Calculated properties

Task: estimate the r2SCAN+rVV10 result for the (100) surface of tetragonal Ni5Ga2Si in I4/mmm (film thickness 7.3 Å).
Answer: average DOS within approximately ±0.2 eV of the Fermi level 0.703 states/eV per atom

Task: estimate the DFT (PBEsol) result for a film, in (100) orientation, of LaPdAuGe2 (≈9-Å-thick layer with the outermost Au substituted by Cd, indices in the ordered crystal's lattice basis) (remark: doubtful).
Answer: average DOS within approximately ±0.2 eV of the Fermi level 0.518 states/eV per atom

Q: What does SCAN+rVV10 give for the (11-20) surface of trigonal RuIrPd in P3m1 (film thickness 8.1 Å)?
A: The average DOS within approximately ±0.2 eV of the Fermi level is 1.226 states/eV per atom.

Task: estimate the vdW-DF-C09 result for NbV2Ga2 in C2/m.
Answer: average DOS within approximately ±0.2 eV of the Fermi level 0.585 states/eV per atom

Q: What does HSE06 hybrid DFT give for orthorhombic Mn3Ga2Al in Cmmm?
A: The average DOS within approximately ±0.2 eV of the Fermi level is 0.383 states/eV per atom, the spin polarization near EF is -39.92 % and the maximum site-projected spin moment is 3.750 μ_B.

Task: estimate the DFT (PBEsol) result for Ni3AuZn2 in P4/mmm.
Answer: average DOS within approximately ±0.2 eV of the Fermi level 0.427 states/eV per atom, GH 49.00 GPa, aggregate Young's modulus Y (VRH) 134.8 GPa, C11 216.2 GPa, C12 151.0 GPa and C13 175.9 GPa

Q: What does DFT-LDA give for the (110) surface of cubic NbMnCoGa in F-43m (film thickness 10.4 Å)?
A: The average DOS within approximately ±0.2 eV of the Fermi level is 0.748 states/eV per atom, the spin polarization near EF is -26.87 % and the maximum site-projected spin moment is 3.082 μ_B.

Task: estimate the HSE06 hybrid DFT result for the (111) surface of AuAg3In8 in Pm-3m (7.6 Å film) (remark: doubtful).
Answer: average DOS within approximately ±0.2 eV of the Fermi level 0.234 states/eV per atom